{"compound": "Ga₄Cu₃Ti", "space_group": "P4/mmm, no. 123", "method": "MS-PBEl", "formation energy [eV/atom]": -0.20}